DFT results

HSE06 on r2SCAN+rVV10 geometries run on freestanding (001)-oriented monoclinic ZrO2 (P21/c) thin film with a thickness of 6 cation layers, with 1 × (O added as a peroxide) on each face per 27 Å² cell (remark: not checked against measurements) finished: surface formation energy (mean of both faces, relative to the crystal and free O2 at 0 K) = 1.62 J m⁻², energy above the monoclinic bulk (space group P21/c), with O2 referenced to the free molecule at 0 K = 453.6 meV per cation, reaction energy per O added to the bare film as a peroxide from O2 (negative if favourable) = 0.248 eV, magnitude of the vacuum potential step across the slab = 0.01 eV, ionisation energy change ΔIE from the bare film (bulk band-edge reference, two-face average) = -0.04 eV
r2SCAN+rVV10 run on substrate-free HfO2 film with a thickness of 8 cation layers, cut parallel to the (110) plane of the polar Pca21 crystal, polar axis c, with 3 × (O added as a peroxide) on each face per 36 Å² cell (remark: not checked against measurements) finished: surface formation energy (mean of both faces, relative to the crystal and free O2 at 0 K) = 2.55 J m⁻², energy above the monoclinic bulk (space group P21/c), with O2 referenced to the free molecule at 0 K = 770.2 meV per cation, polymorph energy of the bulk from which the slab was cut, measured from the monoclinic (P21/c) bulk = 44.8 meV per cation, reaction energy per O added to the bare film as a peroxide from O2 (negative if favourable) = 0.361 eV, magnitude of the vacuum potential step across the slab = 0.45 eV, ionisation energy change ΔIE from the bare film (bulk band-edge reference, two-face average) = 2.24 eV